First-principles data

Task: estimate the DFT (r2SCAN) result for CoNi3Cu6 in C2.
Answer: average bond length from Co to its 12 closest atoms 2.497 Å and average bond length from Ni to its 12 closest atoms 2.494 Å

Task: estimate the DFT (r2SCAN) result for Nb2Co3Ir3 in Fmmm.
Answer: average bond length from Co to its 12 closest atoms 2.668 Å

Q: What does DFT (r2SCAN) give for RhCoRu2Ni2 in Cm?
A: The average bond length from Co to its 12 closest atoms is 2.580 Å and the average bond length from Ru to its 12 closest atoms is 2.598 Å.

Task: estimate the DFT (r2SCAN) result for Ta4V2MnCo5 in Amm2.
Answer: average bond length from Co to its 12 closest atoms 2.618 Å

Task: estimate the DFT (r2SCAN) result for Ru4Co5Ir3 in C2.
Answer: average bond length from Co to its 12 closest atoms 2.586 Å and average bond length from Ir to its 12 closest atoms 2.603 Å

Q: What does DFT (r2SCAN) give for Mn4Fe8CoNi in C2?
A: The average bond length from Co to its 12 closest atoms is 2.608 Å and the average bond length from Ni to its 12 closest atoms is 2.603 Å.

Q: What does DFT-PBEsol give for TiCoRh in P2/c?
A: The average bond length from Co to its 12 closest atoms is 2.585 Å.

Q: What does DFT (r2SCAN) give for Fe2Co3Ga in C2/m?
A: The average bond length from Co to its 12 closest atoms is 2.582 Å and the average bond length from Fe to its 12 closest atoms is 2.594 Å.

Q: What does DFT-PBEsol give for Mn3Fe2Co3 in Pmm2 (remark: doubtful)?
A: The average bond length from Co to its 12 closest atoms is 2.421 Å.

Task: estimate the DFT (r2SCAN) result for Pt2CoNiGa2 in P-1.
Answer: average bond length from Co to its 12 closest atoms 2.659 Å

Q: What does DFT (r2SCAN) give for RuRhCo2Ni in Cm?
A: The average bond length from Co to its 12 closest atoms is 2.577 Å and the average bond length from Ni to its 12 closest atoms is 2.576 Å.

Task: estimate the DFT (r2SCAN) result for Mo4Rh8Co3Ni in Cm.
Answer: average bond length from Co to its 12 closest atoms 2.657 Å and average bond length from Ni to its 12 closest atoms 2.658 Å

Q: What does DFT-PBEsol give for CoNiCu5 in C2/c?
A: The average bond length from Co to its 12 closest atoms is 2.495 Å and the average bond length from Ni to its 12 closest atoms is 2.495 Å.

Task: estimate the DFT (r2SCAN) result for Pt8CoAuZn6 in Cmmm.
Answer: average bond length from Co to its 12 closest atoms 2.753 Å

Q: What does DFT-PBEsol give for MnPt4Fe2Co3 in P2/m?
A: The average bond length from Co to its 12 closest atoms is 2.637 Å and the average bond length from Fe to its 12 closest atoms is 2.633 Å.

Task: estimate the DFT-PBEsol result for CoNi4Ag3 in Cmmm.
Answer: average bond length from Co to its 12 closest atoms 2.592 Å